Calculated properties

LDA gives Pt₂CuAl (#65) a DOS within ~0.2 eV of EF of 0.286 states/eV per atom, a ⟨vF⟩ of 7.816 10⁵ m/s and a structural energy difference relative to the P4/mmm form of 49.31 meV atom⁻¹.